DFT results

ωB97M-V with measured sublimation enthalpies gives the reaction Mo(N(CH3)2)4(g) + 2 NH3(g) → Mo(s) + 2 CH3NCH2(g) + 4 CH3NH2(g) (remark: this method missed its lab check) a 298 K reaction enthalpy of 0.11 eV.
r2SCAN+rVV10 predicts that a freestanding (001)-oriented monoclinic HfO2 (P21/c) thin film with a thickness of 6 cation layers (biaxially strained by +1.5%, no adsorbates) (remark: the same calculation in HSE06 missed its lab check; the k-mesh can miss a band edge) has a bulk-referenced ionization potential (average of the two surfaces) of 7.67 eV.
r2SCAN+rVV10//rev-vdW-DF2 gives Al(CH3CH(CH2)CH3)(CH2CHCH2) adsorbate on IrAl(110) with mixed Al/Ir termination (remark: the same calculation in rev-vdW-DF2 missed its lab check) a formation energy relative to Al(s), CH4(g) and H2(g) of 3.27 eV.
PBEsol on HSE06 geometries gives Si-site Pt (PtSi) in quartz (silicon dioxide) (P3221) (charge state 0, total spin 1, approximate point group C2) a N↑ − N↓ summed over all O atoms of 1.05 electrons, a N↑ − N↓ summed over all Pt atoms of 0.93 electrons and a N↑ − N↓ summed over all Si atoms of 0.02 electrons.
BEEF-vdW on rescaled rev-vdW-DF2 geometries predicts that Cl substituting for one Al atom in the top layer of Al/Rh-terminated RhAl(110) (Cl shifts off the site during geometry optimization) (remark: the same calculation in rev-vdW-DF2 missed its lab check on pure metals) has a Cl-for-Al substitutional energy with μ(Cl) = E(HCl, gas) − ½E(H2, gas) and μ(Al) = E(solid Al) per atom of 1.32 eV and a segregation energy E_seg with respect to the same type of site at a depth of 4.3 Å (negative if this site is favoured) of -4.71 eV.
LAK + Landauer transport predicts that interstitial F at the Σ3 (112)[1-10] symmetric tilt grain boundary in fluorite CoSi2 (2.89 solutes per nm² of boundary) (remark: the same calculation in r2SCAN missed its lab check on pure metals' clean boundaries; may not be converged) has an added area-specific resistance vs. the undoped boundary of 1.29 fΩ m², a resistance-area product of 3.09 fΩ m², a mean electron reflectance of 71.4 % and a Landauer conductance divided by cross-sectional area of 0.2309 ×10¹⁵ S/m².
B2GP-PLYP-D3(BJ)//ωB97X-D3(BJ) gives the gas-phase ion-pair formation e⁻ + GeH3I → GeH2I⁺ + H⁻ + e⁻ (remark: not checked against measurements) a thermochemical threshold at 0 K of 10.48 eV.
r2SCAN with HSE06 band edges gives O-site Si (SiO) in cubic dysprosium(III) oxide (remark: the host's gap may be too narrow; 4f levels left out) a (2−/0) CTL above the VBM of 4.80 eV and a (2−/0) CTL below the CBM of 0.65 eV.
r2SCAN with HSE06 band edges predicts that Zn-site Al (AlZn) in tetragonal Zn2SnO4 (zinc orthostannate) (P4122) (substitutional site 4a, coordination number 6 with O ligands, mean bond length at the site 2.13 Å) (remark: a further charge may be stable; this method missed its lab check) has a most positive stable charge of 1 e and a lowest stable defect charge state of 0.00 e.
DD-PBE0 predicts that chlorine interstitial (Cl_i) in a-In-Ga-Zn-O with In:Ga:Zn = 2:1:2 (at a site where it rests at charge -1 as a chloride ion, with Cl bonded to Zn at 2.45 Å, In at 2.58 Å, Zn at 2.63 Å, In at 2.76 Å, Fermi level at the conduction band minimum, against ½Cl2) (remark: a learned potential made the glass; not checked against measurements; one site in one model) has a charged-state formation energy (q = -1) of -0.80 eV.
r2SCAN+rVV10 predicts that initially bare RuO2(110), after replacing 3.4 O per nm² by 2 Cl each (lateral cell area of 1.18 nm²) (remark: its electronic state is in doubt) has a mean QTAIM (Bader) atomic charge of added Cl bonded to 2 Ru of -0.41 e and a d(Cl-Ru), mean for added Cl bonded to 2 Ru of 2.366 Å.
r²SCAN gives wurtzite-structure GaN containing 12.5 at.% lithium and 25 at.% zirconium relative to total cations (zero stress, one Ga30Zr12Li6N48 special quasirandom structure (SQS)) (remark: the same calculation in r2SCAN+rVV10 missed its lab check) an in-plane optical dielectric constant (perpendicular to c) of 5.99 and an ε_∞ parallel to c of 6.23.